Relaxed structures from a DFT study of CF3C(O)CC(CF3)O adsorbed on Al/Cu-terminated θ-CuAl2(101)

They can include metastable forms and reference structures, such as a clean host or a free molecule. Learned potentials proposed many of the starting structures, and made any amorphous part.

A slab (Al64C5Cu32F6O2), relaxed in rev-vdW-DF2 with the first 40 atoms held:
109
Lattice="14.366 0 0 -5.9777 13.0633 0 0 0 25" pbc="T T F"
Al 4.841 0.175 6
Al 9.481 1.808 6
Al -0.245 3.441 6
Al 4.395 5.074 6
Al 9.035 6.707 6
Al -0.691 8.339 6
Al 3.949 9.972 6
Al 8.589 11.605 6
Cu 0.677 1.055 6.348
Cu 5.317 2.688 6.348
Cu 9.958 4.321 6.348
Cu 0.232 5.954 6.348
Cu 4.872 7.587 6.348
Cu 9.512 9.22 6.348
Cu -0.214 10.852 6.348
Cu 4.426 12.485 6.348
Al 12.49 0.901 6.696
Al 2.764 2.534 6.696
Al 7.404 4.167 6.696
Al -2.322 5.8 6.696
Al 2.318 7.433 6.696
Al 6.958 9.066 6.696
Al -2.768 10.699 6.696
Al 1.872 12.332 6.696
Al 7.045 1.556 7.896
Al 11.685 3.189 7.896
Al 1.959 4.822 7.896
Al 6.599 6.455 7.896
Al -3.127 8.088 7.896
Al 1.513 9.721 7.896
Al 6.153 11.353 7.896
Al -3.573 12.986 7.896
Cu 4.492 1.402 8.244
Cu 9.132 3.035 8.244
Cu -0.594 4.668 8.244
Cu 4.046 6.301 8.244
Cu 8.686 7.934 8.244
Cu -1.04 9.567 8.244
Cu 3.6 11.2 8.244
Cu 8.24 12.833 8.244
Al 10.012 0.656 8.612
Al 0.313 2.282 8.573
Al 4.957 3.91 8.6
Al 9.592 5.556 8.576
Al -0.155 7.183 8.576
Al 4.49 8.8 8.595
Al 9.126 10.453 8.592
Al -0.562 12.068 8.609
Al 12.435 0.879 9.747
Al 7.4 4.153 9.707
Al 2.288 7.361 9.739
Al 6.945 9.019 9.736
Al -2.804 10.654 9.749
Al 2.737 2.474 9.76
Al -2.35 5.768 9.758
Al 1.855 12.28 9.763
Cu 3.638 0.093 10.141
Cu -1.431 3.386 10.137
Cu 3.191 4.981 10.14
Cu 7.835 6.646 10.13
Cu -1.924 8.263 10.144
Cu 2.75 9.885 10.165
Cu 7.308 11.562 10.165
Cu 8.32 1.76 10.255
Al 5.691 1.602 10.504
Al 10.388 3.205 10.517
Al 0.646 4.799 10.507
Al 5.287 6.433 10.465
Al 9.896 8.089 10.52
Al 0.181 9.616 10.482
Al -4.865 12.973 10.459
Al 4.804 11.259 10.683
Al 0.308 2.243 11.64
Al 4.427 8.681 11.637
Al -0.695 11.943 11.625
Al 4.883 3.904 11.695
Al 9.49 5.496 11.693
Al -0.247 7.076 11.676
Al 9.105 10.424 11.677
Cu 7.244 0.33 11.929
Cu 12.201 2.073 12.048
Cu 2.369 3.608 12.036
Cu 6.964 5.311 11.981
Cu -2.773 6.913 12.038
Cu 1.868 8.438 11.991
Cu 6.652 10.092 12.004
Cu -3.192 11.799 12.038
Al 10.041 1.021 12.116
O 4.294 12.202 12.216
Al 1.812 10.903 12.305
Al 7.207 12.89 12.316
Al 2.858 1.232 12.369
Al 7.485 3.038 12.377
Al 12.091 4.55 12.361
Al 2.334 6.096 12.351
Al 6.962 7.737 12.366
Al -2.715 9.42 12.352
C 3.266 12.007 13.311
C 8.77 0.352 13.482
O 7.539 2.306 14.007
C 7.713 0.966 14.11
F 4.507 10.2 14.301
C 4.013 11.454 14.517
F 5.082 12.226 14.866
F 5.505 0.858 14.994
F 0.674 12.062 14.98
C 6.754 0.35 15.123
F 3.203 11.384 15.59
F 7.161 0.593 16.389

A slab (Al64C5Cu32F6O2), relaxed in rev-vdW-DF2 with the first 40 atoms held:
109
Lattice="14.366 0 0 -5.9777 13.0633 0 0 0 25" pbc="T T F"
Al 4.841 0.175 6
Al 9.481 1.808 6
Al -0.245 3.441 6
Al 4.395 5.074 6
Al 9.035 6.707 6
Al -0.691 8.339 6
Al 3.949 9.972 6
Al 8.589 11.605 6
Cu 0.677 1.055 6.348
Cu 5.317 2.688 6.348
Cu 9.958 4.321 6.348
Cu 0.232 5.954 6.348
Cu 4.872 7.587 6.348
Cu 9.512 9.22 6.348
Cu -0.214 10.852 6.348
Cu 4.426 12.485 6.348
Al 12.49 0.901 6.696
Al 2.764 2.534 6.696
Al 7.404 4.167 6.696
Al -2.322 5.8 6.696
Al 2.318 7.433 6.696
Al 6.958 9.066 6.696
Al -2.768 10.699 6.696
Al 1.872 12.332 6.696
Al 7.045 1.556 7.896
Al 11.685 3.189 7.896
Al 1.959 4.822 7.896
Al 6.599 6.455 7.896
Al -3.127 8.088 7.896
Al 1.513 9.721 7.896
Al 6.153 11.353 7.896
Al -3.573 12.986 7.896
Cu 4.492 1.402 8.244
Cu 9.132 3.035 8.244
Cu -0.594 4.668 8.244
Cu 4.046 6.301 8.244
Cu 8.686 7.934 8.244
Cu -1.04 9.567 8.244
Cu 3.6 11.2 8.244
Cu 8.24 12.833 8.244
Al 10.007 0.644 8.572
Al 0.3 2.277 8.589
Al 4.942 3.919 8.579
Al 9.632 5.535 8.643
Al -0.142 7.2 8.598
Al 4.509 8.807 8.588
Al 9.119 10.429 8.6
Al -0.582 12.083 8.581
Al 12.458 0.805 9.707
Al 2.745 2.513 9.744
Al 2.303 7.407 9.739
Al -2.827 10.701 9.683
Al 7.372 4.11 9.762
Al -2.281 5.793 9.798
Al 6.939 8.995 9.764
Al 1.843 12.274 9.768
Cu 3.638 0.135 10.12
Cu 8.248 1.715 10.146
Cu 3.166 5.019 10.143
Cu 7.842 6.617 10.146
Cu 7.394 11.505 10.15
Cu -1.451 3.353 10.154
Cu -1.886 8.306 10.24
Cu 2.747 9.896 10.156
Al 5.706 1.572 10.507
Al 10.323 3.095 10.494
Al 5.282 6.428 10.506
Al 0.214 9.701 10.515
Al 4.846 11.288 10.503
Al -4.909 12.999 10.48
Al 0.566 4.908 10.575
Al 9.935 8.087 10.568
Al 0.231 2.237 11.644
Al 9.516 5.443 11.645
Al 9.928 0.518 11.654
Al 4.858 3.87 11.666
Al 4.45 8.734 11.666
Al 9.161 10.406 11.685
Al -0.653 12.092 11.658
Cu 12.037 1.87 11.924
Al -0.218 7.184 11.889
Cu 7.413 0.361 12.043
Cu 2.319 3.656 12.01
Cu 6.982 5.243 12.033
Cu -2.776 6.815 12.046
Cu 6.576 10.12 12.034
Cu -3.223 11.898 11.977
Cu 1.919 8.549 12.053
Al 12.024 4.376 12.247
Al -2.107 9.803 12.248
Al 2.765 1.288 12.341
Al 2.374 6.173 12.321
Al 6.53 12.605 12.345
Al 7.397 2.86 12.365
Al 6.999 7.739 12.356
Al 1.931 11.053 12.379
C -1.475 6.904 13.711
O -1.354 4.524 13.785
O -1.879 9.262 13.939
C -1.132 5.689 14.313
C -1.987 8.024 14.355
F 0.952 5.104 15.276
F 10.221 8.38 15.257
C -0.276 5.602 15.582
C -2.904 7.923 15.579
F -3.045 6.655 16.024
F -0.096 6.806 16.16
F -0.834 4.773 16.485
F -2.446 8.678 16.598

A slab (Al64C5Cu32F6O2), relaxed in rev-vdW-DF2 with the first 40 atoms held:
109
Lattice="14.366 0 0 -5.9777 13.0633 0 0 0 25" pbc="T T F"
Al 4.841 0.175 6
Al 9.481 1.808 6
Al -0.245 3.441 6
Al 4.395 5.074 6
Al 9.035 6.707 6
Al -0.691 8.339 6
Al 3.949 9.972 6
Al 8.589 11.605 6
Cu 0.677 1.055 6.348
Cu 5.317 2.688 6.348
Cu 9.958 4.321 6.348
Cu 0.232 5.954 6.348
Cu 4.872 7.587 6.348
Cu 9.512 9.22 6.348
Cu -0.214 10.852 6.348
Cu 4.426 12.485 6.348
Al 12.49 0.901 6.696
Al 2.764 2.534 6.696
Al 7.404 4.167 6.696
Al -2.322 5.8 6.696
Al 2.318 7.433 6.696
Al 6.958 9.066 6.696
Al -2.768 10.699 6.696
Al 1.872 12.332 6.696
Al 7.045 1.556 7.896
Al 11.685 3.189 7.896
Al 1.959 4.822 7.896
Al 6.599 6.455 7.896
Al -3.127 8.088 7.896
Al 1.513 9.721 7.896
Al 6.153 11.353 7.896
Al -3.573 12.986 7.896
Cu 4.492 1.402 8.244
Cu 9.132 3.035 8.244
Cu -0.594 4.668 8.244
Cu 4.046 6.301 8.244
Cu 8.686 7.934 8.244
Cu -1.04 9.567 8.244
Cu 3.6 11.2 8.244
Cu 8.24 12.833 8.244
Al 10.036 0.652 8.581
Al 0.281 2.277 8.573
Al 4.94 3.91 8.589
Al 9.581 5.551 8.579
Al -0.094 7.168 8.643
Al 4.498 8.833 8.598
Al 9.149 10.44 8.588
Al -0.607 12.062 8.6
Al 2.732 2.438 9.707
Al 7.385 4.146 9.745
Al 6.943 9.04 9.739
Al 1.813 12.334 9.684
Al 12.46 0.844 9.768
Al -2.354 5.743 9.762
Al 2.358 7.426 9.797
Al -2.787 10.628 9.764
Cu 3.646 0.074 10.15
Cu 8.278 1.768 10.12
Cu -1.478 3.348 10.146
Cu 7.806 6.652 10.143
Cu -1.884 8.25 10.146
Cu 3.189 4.986 10.153
Cu 2.754 9.938 10.24
Cu 7.387 11.529 10.156
Al 5.708 1.569 10.48
Al 10.346 3.205 10.507
Al 0.597 4.728 10.494
Al 9.922 8.06 10.506
Al 4.854 11.334 10.515
Al -4.88 12.921 10.503
Al 5.206 6.541 10.575
Al 0.209 9.72 10.568
Al 4.871 3.87 11.644
Al -0.21 7.075 11.645
Al 9.964 0.662 11.658
Al 0.201 2.151 11.654
Al 9.498 5.502 11.666
Al 9.09 10.367 11.666
Al -0.565 12.04 11.684
Cu 2.311 3.503 11.924
Al 4.422 8.817 11.89
Cu 7.394 0.468 11.977
Cu 12.053 1.994 12.043
Cu 6.959 5.289 12.011
Cu -2.744 6.875 12.032
Cu 1.864 8.448 12.046
Cu -3.15 11.753 12.034
Cu 6.559 10.182 12.053
Al 2.301 6.009 12.246
Al 2.533 11.437 12.248
Al 2.781 1.175 12.345
Al 7.405 2.921 12.341
Al 7.014 7.806 12.322
Al 12.037 4.493 12.365
Al -2.728 9.372 12.357
Al 6.572 12.687 12.379
C 3.165 8.537 13.711
O 3.289 6.157 13.784
O 2.757 10.895 13.939
C 3.506 7.322 14.314
C 2.645 9.655 14.352
F 0.48 10.008 15.238
F 5.585 6.741 15.29
C 4.354 7.236 15.588
C 1.719 9.551 15.568
F 1.576 8.281 16.009
F 4.528 8.44 16.169
F 3.791 6.406 16.488
F 2.169 10.304 16.592

A slab (Al64C5Cu32F6O2), relaxed in rev-vdW-DF2 with the first 40 atoms held:
109
Lattice="14.366 0 0 -5.9777 13.0633 0 0 0 25" pbc="T T F"
Al 4.841 0.175 6
Al 9.481 1.808 6
Al -0.245 3.441 6
Al 4.395 5.074 6
Al 9.035 6.707 6
Al -0.691 8.339 6
Al 3.949 9.972 6
Al 8.589 11.605 6
Cu 0.677 1.055 6.348
Cu 5.317 2.688 6.348
Cu 9.958 4.321 6.348
Cu 0.232 5.954 6.348
Cu 4.872 7.587 6.348
Cu 9.512 9.22 6.348
Cu -0.214 10.852 6.348
Cu 4.426 12.485 6.348
Al 12.49 0.901 6.696
Al 2.764 2.534 6.696
Al 7.404 4.167 6.696
Al -2.322 5.8 6.696
Al 2.318 7.433 6.696
Al 6.958 9.066 6.696
Al -2.768 10.699 6.696
Al 1.872 12.332 6.696
Al 7.045 1.556 7.896
Al 11.685 3.189 7.896
Al 1.959 4.822 7.896
Al 6.599 6.455 7.896
Al -3.127 8.088 7.896
Al 1.513 9.721 7.896
Al 6.153 11.353 7.896
Al -3.573 12.986 7.896
Cu 4.492 1.402 8.244
Cu 9.132 3.035 8.244
Cu -0.594 4.668 8.244
Cu 4.046 6.301 8.244
Cu 8.686 7.934 8.244
Cu -1.04 9.567 8.244
Cu 3.6 11.2 8.244
Cu 8.24 12.833 8.244
Al 10.045 0.658 8.583
Al 0.325 2.296 8.575
Al 4.945 3.913 8.593
Al 9.586 5.552 8.575
Al -0.144 7.172 8.583
Al 4.471 8.797 8.587
Al 9.101 10.452 8.605
Al -0.584 12.069 8.574
Al 12.472 0.93 9.711
Al 2.741 2.5 9.749
Al 7.395 4.124 9.711
Al 6.92 8.968 9.715
Al 1.854 12.271 9.726
Al -2.36 5.765 9.756
Al 2.286 7.375 9.776
Al -2.806 10.646 9.753
Cu 3.607 0.097 10.114
Cu -1.428 3.411 10.149
Cu 3.204 4.995 10.148
Cu 8.329 1.723 10.183
Cu 7.837 6.608 10.151
Cu -1.916 8.261 10.15
Cu 2.741 9.9 10.211
Cu 7.291 11.551 10.191
Al 5.684 1.567 10.501
Al 10.402 3.068 10.534
Al 0.665 4.825 10.502
Al 5.312 6.359 10.487
Al 9.889 8.072 10.523
Al 0.202 9.601 10.492
Al -4.901 12.967 10.485
Al 4.77 11.261 10.611
Al 0.359 2.249 11.606
Al 9.522 5.456 11.65
Al 4.421 8.64 11.639
Al -0.759 11.937 11.555
Al 4.917 3.842 11.692
Al -0.234 7.091 11.694
Al 9.072 10.419 11.664
Cu 7.248 0.293 11.833
Cu 2.403 3.628 12.041
Cu 7.019 5.185 12.026
Cu -2.768 6.911 12.038
Cu 6.627 9.975 11.959
Cu -3.224 11.793 12.025
Cu 12.318 2.137 12.102
Cu 1.878 8.483 12.057
Al 6.602 12.804 12.22
Al 2.844 1.227 12.337
Al 7.587 2.865 12.337
O 4.804 12.142 12.276
Al 12.077 4.556 12.376
Al 2.347 6.118 12.371
Al 6.936 7.638 12.39
Al -2.781 9.407 12.362
Al 1.709 10.919 12.466
Al 10.189 1.696 12.975
C 2.522 12.573 13.303
C 4.002 12.767 13.317
C 7.791 0.683 13.748
O 8.505 1.968 13.785
C 4.569 12.235 14.624
F 5.959 12.357 14.634
F 5.876 1.75 14.681
C 6.716 0.679 14.805
F 4.33 10.919 14.842
F -0.019 12.621 14.752
F 4.113 12.922 15.687
F 7.242 0.751 16.053
